First-principles data

BeB2C2 (space group Pmmn) / r2SCAN+rVV10 / calculated band gap: 0.4 eV
alpha-Cu(IO3)2 / r2SCAN+U / incompressibility: 37 GPa
La2GaN3 (space group C2/c) / HSE / calculated minimum direct band gap: 2.77 eV
Na2ZnSnO4 (space group Pc), temperature: 300, grain: 20 / r²SCAN / c-axis lattice thermal conductivity at 300 K from the Boltzmann transport equation with r2SCAN: 7.06 W/m-K